Simulation summary

DFT (PBE) predicts that ordered ZnS₀.₅Se₀.₅ (#156) (P3m1 order with 12% unlike pairs) (remark: doubtful: it includes the strain energy of another functional's geometry) has a total energy with respect to the P3m1 configuration with 38% unlike-atom pairs of -0.387 meV per atom.
DFT (PBE) predicts that ordered Cd₀.₅Hg₀.₅Te (#156) (P3m1 order with 25% unlike pairs) has a total energy with respect to the P3m1 configuration with 38% unlike-atom pairs of -0.717 meV per atom.